Calculated properties

Compound	Space group	Functional	Result
C₃₄H₂₄F₆MnN₄O₈	P1̄, #2	r2SCAN+rVV10	EFG Vzz (Mn) -2.57 ×10²¹ V/m²; ηQ(Mn) 0.63; size of the Mn NMR quadrupolar coupling CQ 20.5 MHz; highest Mn NQR frequency 5.77 MHz
YCo4Si2	P42/mnm	r2SCAN	average Bader volume per Y atom 13.6 Å^3; average Bader volume per Co atom 12.4 Å^3; average Bader volume per Si atom 15.1 Å^3